HSE12 predicts that In2Po5 (space group C2/m) has a calculated smallest direct gap of 1.129 eV.